Computed values

* reaction Si2Cl6* → SiCl2SiCl3* + Cl* on Ni-terminated δ-Ni2Si(100) (axes b < a < c) precovered with 3.8 Cl per nm², 1.05 nm² of surface per periodic cell: rev-vdW-DF2 (remark: the layer rearranges into a higher form than its reference, and a lower one may exist; DFT didn't follow the whole path) Cl-Si distance in the transition state (breaking bond) 2.17 Å, magnitude of the transition state's imaginary frequency (rigid slab) 89 cm-1, net Bader charge on the adsorbate in the transition state -0.15 e, zero-point correction to the forward barrier -0.01 eV